Calculated properties

three-coordinated Si defect (2 × Si, 1 × O neighbors) near the interface of Si(001) with Al<sub>2</sub>O<sub>3</sub>, 0.6 Å into the Si from interface 1, the upper (001) face of Si against Al2O3, total charge +1, reaction: Si-H + H in a bond of the channel → bare Si + H2 by DFT (r2SCAN) (remark: one path at one site in one model; an end point may not be fully relaxed; more than one step, with one saddle converged; the same calculation in HSE06 missed its lab check) → energy of the transition state relative to the neutral dangling bond alone, H2 in the gas and a hole at the valence edge of Si 0.56 eV
(001) silicon with a Si<sub>4</sub>O<sub>5</sub>N<sub>2</sub> overlayer, Si dangling bond (backed by three Si, a centre of the Pb family) near the interface, 0.9 Å into the Si from interface 1, total charge +1, reaction: among the atoms of Si-H + H in a bond of the channel, a step that breaks Si-H and Si-H and forms Si-Si and H-H by hybrid DFT (HSE06) (remark: one path at one site in one model; a more direct path may be much lower; the H2 is bound to the site; this method missed its lab check) → energy of the transition state relative to the neutral dangling bond alone, H2 in the gas and a hole at the valence edge of Si 0.39 eV
O₂Si≡Si• centre near the SiO<sub>2</sub>/Si(111) interface, 1.4 Å into the amorphous SiO2 from interface 1, total charge +1, reaction: Si-H + H on an anion → bare Si + H2 by DFT (r2SCAN) (remark: one path at one site in one model; the same calculation in HSE06 missed its lab check) → energy of the transition state relative to the neutral dangling bond alone, H2 in the gas and a hole at the valence edge of Si 0.07 eV, energy of the final state relative to the neutral dangling bond alone, H2 in the gas and a hole at the valence edge of Si -0.44 eV